First-principles data

When AgCrSnSe2S2 [Imm2] is calculated with r2SCAN meta-GGA, the vibrational free energy (50 K) is 32 meV/atom, the vibrational free energy (100 K) is 28 meV/atom, the vibrational free energy (200 K) is 9 meV/atom, the vibrational free energy (298 K) is -21 meV/atom, the vibrational free energy (600 K) is -154 meV/atom and the vibrational free energy (1000 K) is -390 meV/atom.
We ran r2SCAN meta-GGA on Lu₅Ru₂O₁₂ [C2/m] and found that its vibrational free energy (50 K) is 63 meV/atom, its vibrational free energy (100 K) is 62 meV/atom, its vibrational free energy (200 K) is 52 meV/atom, its vibrational free energy (298 K) is 35 meV/atom, its vibrational free energy (600 K) is -55 meV/atom and its vibrational free energy (1000 K) is -229 meV/atom.
When Sn₂Se₃ [Cc] is calculated with r²SCAN+rVV10, the vibrational free energy (50 K) is 20 meV/atom, the vibrational free energy (100 K) is 12 meV/atom, the vibrational free energy (200 K) is -17 meV/atom, the vibrational free energy (298 K) is -58 meV/atom, the vibrational free energy (600 K) is -228 meV/atom and the vibrational free energy (1000 K) is -513 meV/atom.
When Ag₂CuF₆ [P2₁/c] is calculated with r2SCAN meta-GGA, the vibrational free energy (50 K) is 42 meV/atom, the vibrational free energy (100 K) is 39 meV/atom, the vibrational free energy (200 K) is 23 meV/atom, the vibrational free energy (298 K) is -2 meV/atom, the vibrational free energy (600 K) is -120 meV/atom and the vibrational free energy (1000 K) is -335 meV/atom.
We ran r²SCAN+U on SrMnO₄ [P2₁/c] and found that its vibrational free energy (50 K) is 67 meV/atom, its vibrational free energy (100 K) is 64 meV/atom, its vibrational free energy (200 K) is 51 meV/atom, its vibrational free energy (298 K) is 31 meV/atom, its vibrational free energy (600 K) is -68 meV/atom and its vibrational free energy (1000 K) is -254 meV/atom.
When Sb₂(PO₄)₃ [R3̄] is calculated with r2SCAN meta-GGA, the vibrational free energy (50 K) is 91 meV/atom, the vibrational free energy (100 K) is 89 meV/atom, the vibrational free energy (200 K) is 81 meV/atom, the vibrational free energy (298 K) is 66 meV/atom, the vibrational free energy (600 K) is -10 meV/atom and the vibrational free energy (1000 K) is -162 meV/atom.
We ran r2SCAN meta-GGA on La4Cu6MnS10 [P-1] and found that its vibrational free energy (50 K) is 31 meV/atom, its vibrational free energy (100 K) is 27 meV/atom, its vibrational free energy (200 K) is 7 meV/atom, its vibrational free energy (298 K) is -24 meV/atom, its vibrational free energy (600 K) is -161 meV/atom and its vibrational free energy (1000 K) is -401 meV/atom.
When InGaN₂ [I4̄2d] is calculated with r2SCAN meta-GGA, the vibrational free energy (50 K) is 70 meV/atom, the vibrational free energy (100 K) is 68 meV/atom, the vibrational free energy (200 K) is 59 meV/atom, the vibrational free energy (298 K) is 42 meV/atom, the vibrational free energy (600 K) is -43 meV/atom and the vibrational free energy (1000 K) is -210 meV/atom.
We ran r2SCAN meta-GGA on Ca6Sn2NH [Fm-3m] and found that its vibrational free energy (50 K) is 43 meV/atom, its vibrational free energy (100 K) is 40 meV/atom, its vibrational free energy (200 K) is 22 meV/atom, its vibrational free energy (298 K) is -5 meV/atom, its vibrational free energy (600 K) is -128 meV/atom and its vibrational free energy (1000 K) is -349 meV/atom.
When Sr2ZnIrO6 [I4/m] is calculated with r2SCAN meta-GGA, the vibrational free energy (50 K) is 55 meV/atom, the vibrational free energy (100 K) is 53 meV/atom, the vibrational free energy (200 K) is 41 meV/atom, the vibrational free energy (298 K) is 20 meV/atom, the vibrational free energy (600 K) is -82 meV/atom and the vibrational free energy (1000 K) is -275 meV/atom.
We ran r²SCAN+rVV10 on Sr₅Sb₃ [P6₃/mcm] and found that its vibrational free energy (50 K) is 16 meV/atom, its vibrational free energy (100 K) is 9 meV/atom, its vibrational free energy (200 K) is -22 meV/atom, its vibrational free energy (298 K) is -64 meV/atom, its vibrational free energy (600 K) is -239 meV/atom and its vibrational free energy (1000 K) is -531 meV/atom.
When calciotantite (CaTa₄O₁₁) is calculated with r2SCAN meta-GGA, the vibrational free energy (50 K) is 69 meV/atom, the vibrational free energy (100 K) is 68 meV/atom, the vibrational free energy (200 K) is 59 meV/atom, the vibrational free energy (298 K) is 42 meV/atom, the vibrational free energy (600 K) is -43 meV/atom and the vibrational free energy (1000 K) is -212 meV/atom.
We ran r²SCAN+U on Ca₂MgFe(CO₃)₄ [P1̄] and found that its vibrational free energy (50 K) is 104 meV/atom, its vibrational free energy (100 K) is 103 meV/atom, its vibrational free energy (200 K) is 95 meV/atom, its vibrational free energy (298 K) is 81 meV/atom, its vibrational free energy (600 K) is 8 meV/atom and its vibrational free energy (1000 K) is -137 meV/atom.
When η-W₆Co₆C is calculated with r2SCAN meta-GGA, the vibrational free energy (50 K) is 40 meV/atom, the vibrational free energy (100 K) is 37 meV/atom, the vibrational free energy (200 K) is 21 meV/atom, the vibrational free energy (298 K) is -5 meV/atom, the vibrational free energy (600 K) is -125 meV/atom and the vibrational free energy (1000 K) is -344 meV/atom.
We ran r2SCAN meta-GGA on Na2CN2 [C2/m] and found that its vibrational free energy (50 K) is 85 meV/atom, its vibrational free energy (100 K) is 84 meV/atom, its vibrational free energy (200 K) is 73 meV/atom, its vibrational free energy (298 K) is 55 meV/atom, its vibrational free energy (600 K) is -35 meV/atom and its vibrational free energy (1000 K) is -207 meV/atom.
We ran r²SCAN+rVV10 on GaAl₃Sb₄ [P4̄3m] and found that its vibrational free energy (50 K) is 34 meV/atom, its vibrational free energy (100 K) is 29 meV/atom, its vibrational free energy (200 K) is 10 meV/atom, its vibrational free energy (298 K) is -20 meV/atom, its vibrational free energy (600 K) is -154 meV/atom and its vibrational free energy (1000 K) is -391 meV/atom.
When ZnSn₂F₆ [P2₁/c] is calculated with r2SCAN meta-GGA, the vibrational free energy (50 K) is 40 meV/atom, the vibrational free energy (100 K) is 35 meV/atom, the vibrational free energy (200 K) is 17 meV/atom, the vibrational free energy (298 K) is -12 meV/atom, the vibrational free energy (600 K) is -139 meV/atom and the vibrational free energy (1000 K) is -367 meV/atom.
When Zn₃MnS₄ [P3m1] is calculated with r2SCAN meta-GGA, the vibrational free energy (50 K) is 39 meV/atom, the vibrational free energy (100 K) is 35 meV/atom, the vibrational free energy (200 K) is 19 meV/atom, the vibrational free energy (298 K) is -7 meV/atom, the vibrational free energy (600 K) is -129 meV/atom and the vibrational free energy (1000 K) is -349 meV/atom.
We ran r2SCAN meta-GGA on Cu3SbSe4 [P-43m] and found that its vibrational free energy (50 K) is 24 meV/atom, its vibrational free energy (100 K) is 18 meV/atom, its vibrational free energy (200 K) is -6 meV/atom, its vibrational free energy (298 K) is -42 meV/atom, its vibrational free energy (600 K) is -195 meV/atom and its vibrational free energy (1000 K) is -458 meV/atom.
When SrGeSeO₆ [P312] is calculated with r2SCAN meta-GGA, the vibrational free energy (50 K) is 77 meV/atom, the vibrational free energy (100 K) is 75 meV/atom, the vibrational free energy (200 K) is 68 meV/atom, the vibrational free energy (298 K) is 54 meV/atom, the vibrational free energy (600 K) is -23 meV/atom and the vibrational free energy (1000 K) is -179 meV/atom.
We ran r²SCAN+rVV10 on Ba₂Ge₂Se₅ [Pnma] and found that its vibrational free energy (50 K) is 22 meV/atom, its vibrational free energy (100 K) is 15 meV/atom, its vibrational free energy (200 K) is -11 meV/atom, its vibrational free energy (298 K) is -49 meV/atom, its vibrational free energy (600 K) is -210 meV/atom and its vibrational free energy (1000 K) is -484 meV/atom.
When Li₃SrMnN₃ [R3̄] is calculated with r2SCAN meta-GGA, the vibrational free energy (50 K) is 71 meV/atom, the vibrational free energy (100 K) is 70 meV/atom, the vibrational free energy (200 K) is 63 meV/atom, the vibrational free energy (298 K) is 49 meV/atom, the vibrational free energy (600 K) is -29 meV/atom and the vibrational free energy (1000 K) is -188 meV/atom.
When Gd₅Pb₃ [P6₃/mcm] is calculated with r2SCAN meta-GGA, the vibrational free energy (50 K) is 14 meV/atom, the vibrational free energy (100 K) is 5 meV/atom, the vibrational free energy (200 K) is -29 meV/atom, the vibrational free energy (298 K) is -75 meV/atom, the vibrational free energy (600 K) is -260 meV/atom and the vibrational free energy (1000 K) is -566 meV/atom.
When Cs₂HfGe₃O₉ [P6₃/m] is calculated with r2SCAN meta-GGA, the vibrational free energy (50 K) is 64 meV/atom, the vibrational free energy (100 K) is 61 meV/atom, the vibrational free energy (200 K) is 47 meV/atom, the vibrational free energy (298 K) is 25 meV/atom, the vibrational free energy (600 K) is -78 meV/atom and the vibrational free energy (1000 K) is -270 meV/atom.
We ran r2SCAN meta-GGA on monoclinic SiP₂O₇ and found that its vibrational free energy (50 K) is 109 meV/atom, its vibrational free energy (100 K) is 109 meV/atom, its vibrational free energy (200 K) is 104 meV/atom, its vibrational free energy (298 K) is 95 meV/atom, its vibrational free energy (600 K) is 39 meV/atom and its vibrational free energy (1000 K) is -85 meV/atom.
We ran r²SCAN+rVV10 on Cs2ThCl6 [P-3m1] and found that its vibrational free energy (50 K) is 20 meV/atom, its vibrational free energy (100 K) is 11 meV/atom, its vibrational free energy (200 K) is -19 meV/atom, its vibrational free energy (298 K) is -62 meV/atom, its vibrational free energy (600 K) is -235 meV/atom and its vibrational free energy (1000 K) is -524 meV/atom.
We ran r2SCAN meta-GGA on Si [C2/m] and found that its vibrational free energy (50 K) is 61 meV/atom, its vibrational free energy (100 K) is 60 meV/atom, its vibrational free energy (200 K) is 52 meV/atom, its vibrational free energy (298 K) is 36 meV/atom, its vibrational free energy (600 K) is -51 meV/atom and its vibrational free energy (1000 K) is -222 meV/atom.
When CuRu₂(P₂O₇)₂ [P1̄] is calculated with r2SCAN meta-GGA, the vibrational free energy (50 K) is 93 meV/atom, the vibrational free energy (100 K) is 91 meV/atom, the vibrational free energy (200 K) is 84 meV/atom, the vibrational free energy (298 K) is 70 meV/atom, the vibrational free energy (600 K) is -2 meV/atom and the vibrational free energy (1000 K) is -149 meV/atom.
We ran r²SCAN+rVV10 on Cs₃ZnBr₅ [I4/mcm] and found that its vibrational free energy (50 K) is 13 meV/atom, its vibrational free energy (100 K) is 2 meV/atom, its vibrational free energy (200 K) is -35 meV/atom, its vibrational free energy (298 K) is -84 meV/atom, its vibrational free energy (600 K) is -280 meV/atom and its vibrational free energy (1000 K) is -598 meV/atom.
When blossite (Cu₂V₂O₇) is calculated with r2SCAN meta-GGA, the vibrational free energy (50 K) is 71 meV/atom, the vibrational free energy (100 K) is 69 meV/atom, the vibrational free energy (200 K) is 58 meV/atom, the vibrational free energy (298 K) is 39 meV/atom, the vibrational free energy (600 K) is -51 meV/atom and the vibrational free energy (1000 K) is -226 meV/atom.
We ran r2SCAN meta-GGA on LaLuO3 [Pnma] and found that its vibrational free energy (50 K) is 51 meV/atom, its vibrational free energy (100 K) is 48 meV/atom, its vibrational free energy (200 K) is 35 meV/atom, its vibrational free energy (298 K) is 13 meV/atom, its vibrational free energy (600 K) is -94 meV/atom and its vibrational free energy (1000 K) is -293 meV/atom.
When YCuOTe [P4/nmm] is calculated with r2SCAN meta-GGA, the vibrational free energy (50 K) is 35 meV/atom, the vibrational free energy (100 K) is 30 meV/atom, the vibrational free energy (200 K) is 10 meV/atom, the vibrational free energy (298 K) is -21 meV/atom, the vibrational free energy (600 K) is -158 meV/atom and the vibrational free energy (1000 K) is -397 meV/atom.